Relaxed structures from a DFT study of the reaction Ta-N + CH3OH → Ta-OCH3 + H-N of one molecule with one Ta-N bond in amorphous Ta3N5

They can include metastable forms, forms that only their symmetry keeps from distorting, and reference structures, such as a clean host or a free molecule. Many lattices were held, and may come from another functional. Learned potentials proposed many of the starting structures, and made any amorphous part.

A cell of the film after the reaction (1 C, 4 H, 70 N, 1 O and 42 Ta atoms), relaxed in r2SCAN+rVV10:
118
Lattice="11.1977 0.3115 -0.0733 0.3127 11.1717 0.2316 -0.0742 0.232 11.2453" pbc="T T T"
N 4.324 10.426 0.221
Ta 9.104 6.076 0.294
N 5.852 2.74 0.421
Ta 3.892 8.388 0.377
N 0.826 2.802 0.567
Ta 3.256 5.049 0.705
N 7.211 5.225 0.704
Ta 7.93 0.354 0.79
N 10.878 7.196 0.992
N 6.826 10.159 1.09
Ta 11.476 11.19 1.089
N 1.603 0.54 1.247
N 9.791 1.313 1.441
N 8.194 7.542 1.423
N 3.752 6.676 1.531
Ta 10.454 3.484 1.8
Ta 9.67 8.701 1.907
Ta 2.36 2.359 2.01
N 3.798 3.731 1.993
Ta 5.171 10.499 2.14
N 0.49 9.275 2.215
N 4.105 1.11 2.312
N 9.532 5.247 2.315
N 3.706 9.096 2.313
N 7.269 1.438 2.357
Ta 5.562 2.588 2.359
N 0.955 4.122 2.649
Ta 7.475 5.87 2.858
Ta 0.168 5.936 2.967
N 6.415 4.242 3.08
N 9.061 10.259 3.065
Ta 1.991 9.105 3.385
Ta 9.055 1.106 3.452
N 10.457 2.576 3.539
Ta 4.043 6.767 3.644
N 1.769 7.098 3.596
N 6.136 7.19 3.604
N 9.961 7.733 3.63
N 2.276 2.167 3.947
N 5.458 10.376 4.127
Ta 3.746 0.852 4.434
N 3.588 5.222 4.545
N 5.346 2.216 4.636
N 2.514 10.641 4.569
Ta 0.669 3.217 4.718
N 8.136 5.249 4.687
Ta 9.665 9.368 4.72
Ta 6.962 3.565 4.926
N 0.131 5.318 4.878
Ta 6.007 8.742 4.936
N 8.279 2.04 4.977
N 4.108 8.022 5.205
N 0.585 8.812 5.16
N 10.364 11.273 5.211
N 7.993 9.18 5.681
Ta 1.063 6.954 5.766
Ta 9.619 5.433 5.928
N 10.123 3.627 6.033
N 0.673 1.455 6.096
N 5.525 4.473 6.122
Ta 1.234 10.459 6.067
Ta 9.785 1.581 6.304
N 1.875 3.818 6.291
N 3.488 1.152 6.364
Ta 3.478 4.926 6.448
Ta 5.083 2.295 6.762
N 10.646 7.219 6.771
N 6.204 0.577 6.899
N 5.705 8.995 6.946
N 2.575 6.566 7.023
N 7.127 3.036 7.135
N 2.375 9.273 7.204
Ta 2.065 2.205 7.362
N 8.354 6.094 7.426
Ta 4.028 8.078 7.361
Ta 7.268 10.06 7.423
Ta 6.643 5.154 7.628
N 8.705 0.52 7.726
N 0.289 10.687 7.892
H 8.887 2.924 8.021
N 3.845 3.454 7.957
H 10.617 2.247 8.137
N 5.378 6.505 8.272
Ta 9.489 7.493 8.37
Ta 7.202 1.597 8.494
C 9.838 2.916 8.572
O 10.252 4.214 8.586
N 8.703 9.217 8.703
N 2.515 0.448 8.838
N 5.261 1.591 8.963
N 1.226 2.759 9.137
Ta 1.853 9.759 9.051
H 9.821 5.497 9.244
N 11.215 8.762 9.159
N 3.911 9.113 9.195
Ta 10.185 10.556 9.201
N 6.771 4.265 9.409
N 6.601 10.275 9.453
H 9.696 2.476 9.568
Ta 4.698 10.87 9.641
N 10.315 6.266 9.795
Ta 4.593 3.206 9.983
N 7.951 7.177 10.007
Ta 0.298 4.087 10.25
Ta 6.042 6.374 10.316
Ta 1.766 1.376 10.439
N 7.836 1.657 10.424
N 0.512 11.081 10.463
N 4.453 5.189 10.561
N 1.602 5.505 10.674
Ta 0.671 7.246 10.672
Ta 7.491 9.091 10.728
N 2.038 8.571 10.843
N 3.253 2.486 11.047
Ta 7.491 3.668 11.03
N 5.672 8.071 11.07
N 9.491 4.237 11.217
N 9.305 10.149 11.367

A cell of the film after the gas was taken out (70 N and 42 Ta atoms), relaxed in r2SCAN+rVV10:
112
Lattice="11.1977 0.3115 -0.0733 0.3127 11.1717 0.2316 -0.0742 0.232 11.2453" pbc="T T T"
N 4.345 10.416 0.241
Ta 9.155 6.088 0.264
N 5.841 2.72 0.406
Ta 3.922 8.413 0.374
N 0.792 2.859 0.499
Ta 3.243 5.094 0.686
Ta 7.967 0.367 0.822
N 7.219 5.211 0.8
N 10.905 7.194 0.982
N 6.855 10.22 1.094
N 1.6 0.61 1.202
Ta 0.302 10.876 1.209
N 8.245 7.578 1.355
N 9.863 1.367 1.498
N 3.834 6.671 1.543
Ta 10.459 3.486 1.811
Ta 2.37 2.397 1.948
N 3.818 3.758 1.938
Ta 9.714 8.697 1.89
Ta 5.181 10.51 2.132
N 4.122 1.128 2.295
Ta 5.572 2.602 2.332
N 9.531 5.229 2.255
N 3.731 9.088 2.327
N 0.578 9.277 2.251
N 7.338 1.524 2.356
N 1 4.119 2.599
Ta 7.513 5.799 2.931
Ta 0.208 5.938 2.97
N 9.112 10.308 3.031
N 6.38 4.24 3.143
Ta 2.057 9.053 3.443
Ta 9.109 1.149 3.494
N 10.43 2.709 3.627
N 1.787 7.028 3.618
N 9.984 7.751 3.62
Ta 4.158 6.765 3.667
N 6.228 7.191 3.663
N 2.328 2.198 3.895
N 5.501 10.397 4.118
Ta 3.781 0.86 4.419
N 5.39 2.131 4.65
N 2.531 10.639 4.566
Ta 0.783 3.212 4.698
N 8.186 5.114 4.692
N 3.735 5.264 4.654
Ta 9.704 9.418 4.701
N 11.223 5.552 4.757
Ta 6.952 3.455 4.975
Ta 6.086 8.785 4.951
N 8.304 1.995 5.057
N 4.143 8.096 5.152
N 0.588 8.79 5.221
N 10.426 11.31 5.198
N 8.056 9.255 5.701
Ta 0.969 6.899 5.752
N 0.71 1.512 6.005
Ta 9.598 5.362 6.006
Ta 1.227 10.503 6.061
N 5.521 4.259 6.204
N 3.442 1.193 6.348
N 1.876 3.904 6.303
Ta 9.827 1.636 6.399
N 10.091 3.628 6.512
Ta 3.564 5.025 6.566
Ta 5.02 2.228 6.848
N 10.606 7.075 6.826
N 6.257 0.592 6.948
N 2.476 6.657 6.936
N 5.771 8.976 6.952
N 7.316 3.123 7.212
N 2.383 9.343 7.195
Ta 4.024 8.096 7.265
Ta 1.979 2.297 7.368
N 8.252 6.116 7.398
Ta 7.286 10.052 7.496
Ta 6.592 5.136 7.662
N 8.778 0.584 7.796
N 5.029 6.325 7.83
N 0.316 10.803 7.895
N 3.754 3.425 8.006
Ta 9.438 7.371 8.411
Ta 7.291 1.68 8.48
N 8.713 9.177 8.794
N 2.491 0.545 8.87
N 5.306 1.645 8.963
N 0.804 2.759 9.016
Ta 1.899 9.792 9.021
N 11.276 8.812 9.111
N 3.971 9.2 9.128
Ta 10.242 10.536 9.226
N 6.698 4.353 9.487
N 6.57 10.269 9.488
Ta 4.684 10.946 9.661
N 10.345 6.269 9.771
Ta 4.552 3.234 9.969
N 7.879 7.085 9.986
Ta 0.13 4.136 10.235
Ta 1.58 1.47 10.38
N 7.929 1.708 10.422
N 4.422 5.233 10.504
N 0.519 11.068 10.503
Ta 6.093 6.316 10.626
Ta 0.68 7.231 10.634
N 1.561 5.474 10.681
Ta 7.522 9.093 10.701
N 2.113 8.519 10.771
N 3.172 2.494 10.967
Ta 7.503 3.605 11.013
N 5.708 8.111 11.119
N 9.478 4.237 11.152
N 9.347 10.194 11.383

A cell of the film after the reaction (1 C, 4 H, 70 N, 1 O and 42 Ta atoms), relaxed in r2SCAN+rVV10:
118
Lattice="11.496 -0.0152 -0.0199 -0.0121 10.8739 -0.235 -0.017 -0.2345 10.8884" pbc="T T T"
N 4.649 7.447 0.044
N 0.461 0.507 0.397
Ta 2.471 1.879 0.391
N 1.091 3.396 0.54
Ta 2.708 7.545 0.617
N 4.477 1.331 0.77
Ta 10.351 3.853 0.946
N 8.486 4.558 1.038
Ta 6.541 1.09 1.059
Ta 10.005 0.627 1.276
N 7.039 7.282 1.308
Ta 1.431 10.006 1.27
N 0.937 7.995 1.386
N 9.469 9.575 1.378
N 3.457 9.35 1.673
Ta 1.866 4.811 1.764
Ta 5.323 8.345 1.88
N 6.052 10.135 1.996
N 2.262 0.89 2.062
N 8.238 1.473 2.07
N 3.031 6.4 2.266
Ta 7.173 5.449 2.408
N 0.233 5.556 2.365
Ta 4.086 0.377 2.475
N 10.68 3.274 2.834
N 5.728 1.581 3.038
N 5.405 4.739 2.982
N 10.493 0.658 3.115
N 0.804 9.795 3.141
N 2.372 3.792 3.328
Ta 0.766 7.455 3.265
Ta 9.794 9.726 3.441
H 3.006 8.006 3.511
N 7.819 3.741 3.647
N 5.216 7.388 3.587
Ta 9.288 2.24 3.746
N 10.487 7.891 3.717
N 7.837 6.404 3.919
Ta 3.8 5.662 4.007
N 7.894 9.157 3.961
H 3.045 9.608 4.063
Ta 6.736 0.075 4.153
Ta 5.962 3.198 4.183
Ta 0.046 4.528 4.254
N 3.213 0.862 4.429
C 2.887 8.585 4.432
N 1.675 5.988 4.621
N 10.273 5.728 4.819
N 5.415 9.852 4.812
Ta 6.605 7.999 4.859
Ta 1.229 10.42 4.932
N 8.635 0.582 4.95
Ta 2.472 2.66 5.046
O 1.64 8.382 5.027
H 3.689 8.363 5.109
N 4.247 3.959 5.199
Ta 8.388 5.072 5.308
N 0.75 1.451 5.447
N 5.999 1.487 5.521
N 9.846 3.248 5.469
N 10.825 9.835 5.452
Ta 10.233 7.57 5.777
Ta 4.331 0.361 6.045
N 1.065 3.995 6.047
N 3.948 6.408 5.97
N 6.863 3.792 6.07
N 6.75 6.227 6.111
Ta 9.171 10.56 6.381
N 2.701 10.225 6.518
Ta 11.244 2.514 6.632
Ta 1.807 5.985 6.665
N 3.226 2.142 6.76
Ta 5.247 4.858 6.767
N 0.261 7.462 6.796
N 8.769 8.597 6.79
N 6.125 8.597 6.922
N 9.255 6.012 7.017
H 0.113 9.797 7.295
Ta 6.713 2.252 7.357
Ta 4.397 7.635 7.504
Ta 7.659 7.125 7.63
N 10.234 0.947 7.717
N 7.579 0.311 7.811
N 2.504 7.631 7.959
N 5.076 0.732 8.062
N 2.949 4.745 8.071
N 5.402 3.462 8.216
N 0.482 9.803 8.254
N 0.512 5.75 8.369
N 5.273 6.224 8.443
Ta 3.838 2.178 8.507
N 0.584 2.594 8.537
N 8.238 2.903 8.451
Ta 2.658 9.905 8.466
Ta 6.242 9.875 8.52
Ta 10.023 5.818 8.944
Ta 0.689 7.845 8.873
N 4.446 9.238 8.884
N 8.002 5.725 9.26
N 7.248 8.195 9.337
Ta 0.026 0.809 9.39
N 2.346 0.807 9.473
Ta 8.459 1.141 9.488
Ta 1.186 4.175 9.496
N 10.241 7.614 9.621
Ta 4.003 5.036 9.746
N 9.78 10.457 9.725
N 3.322 3.235 10.224
Ta 7.548 3.939 10.168
N 1.863 8.805 10.192
N 10.808 4.667 10.268
N 7.259 10.446 10.285
Ta 6.44 6.666 10.414
Ta 8.882 8.973 10.423
N 6.996 2.082 10.524
N 2.282 5.608 10.632
N 9.965 1.991 10.718
N 5.862 4.717 10.684
